HISS predicts that H_i near the a-Hf0.5Zr0.5O2/a-SiO2 interface (depth of 4.5 Å in amorphous Hf0.5Zr0.5O2 from interface 1, 1 O neighbor(s) in charge state +2, 1 Hf and 1 Zr neighbor(s) in charge state -2) (remark: one site in one model; a metastable level in HSE06; the glass itself may hold the carrier; the H stays a proton, with its electrons on the stack's own atoms; the same calculation in HSE06 missed its lab check) has an ε(+1/0) − E_VBM, a-Hf0.5Zr0.5O2 of 5.98 eV.